DFT results

We ran B3LYP-D4/C-PCM on aqueous Ge(OGeH3)(OH)2-OGeH3 (before any attack on the bond shown by the dash) and found that its Ge-O distance (bond to the leaving group) is 1.757 Å.